DFT results

Compound & Space group & Method & Result \\
\hline
AgAl2Cl7 & P2/c & r²SCAN+rVV10 & volume per atom 25.3 Å3/atom \\
Sr2PCl & R-3m & r2SCAN meta-GGA & E_form -1.95 eV/atom \\